| Formula | Symmetry | Case | Functional | Remark | Result |
|---|---|---|---|---|---|
| Fe4Sb2Zr3 | P-62m, No. 189 | +3% uniaxial strain along [11-20] | DFT-PBEsol | - | lattice constant a 6.576 Å; lattice constant c 3.897 Å; density 8.276 g/cm³; mean distance to the nearest neighbour 2.477 Å; shortest distance from Fe to its first shell of neighbours 2.396 Å; longest distance from Fe to its first shell of neighbours 2.921 Å |
| Al8Au3Ti | C222, No. 21 | - | MACE-MPA-0 (machine-learned potential) | without LO-TO splitting | highest zone-center phonon 315 cm⁻¹ |